Computed values

gaseous SnMe3(dmp), name: (3-dimethylaminopropyl)trimethyltin
functional: ωB97M-V without VV10//ωB97X-D3(BJ)
remark: not checked against measurements
mean electronic polarisability at zero frequency: 22.2 Å³

gaseous ZnCl2(thf), name: dichloro(tetrahydrofuran)zinc
functional: ωB97M-V without VV10//ωB97X-D3(BJ)
remark: not checked against measurements
mean electronic polarisability at zero frequency: 15.1 Å³

gaseous AsCl2(OEt), name: dichloro(ethoxy)arsine
functional: ωB97M-V without VV10//ωB97X-D3(BJ)
remark: not checked against measurements
mean electronic polarisability at zero frequency: 13.2 Å³

gaseous PdI, name: palladium monoiodide
functional: ωB97M-V without VV10//ωB97X-D3(BJ)
remark: not checked against measurements
mean electronic polarisability at zero frequency: 9.87 Å³

gaseous Co(allyl), name: (allyl)cobalt
functional: ωB97M-V without VV10//ωB97X-D3(BJ)
remark: not checked against measurements
mean electronic polarisability at zero frequency: 10.4 Å³

gaseous Sn(SiMe3)Cl3, name: trichloro(trimethylsilyl)tin
functional: ωB97M-V without VV10//ωB97X-D3(BJ)
remark: not checked against measurements
mean electronic polarisability at zero frequency: 22.0 Å³

gaseous BaF, name: barium monofluoride
functional: ωB97M-V without VV10//ωB97X-D3(BJ)
remark: not checked against measurements
mean electronic polarisability at zero frequency: 36.7 Å³

gaseous AlCl(OSiMe3), name: chloro(trimethylsiloxo)aluminium
functional: ωB97M-V without VV10//ωB97X-D3(BJ)
remark: not checked against measurements
mean electronic polarisability at zero frequency: 16.3 Å³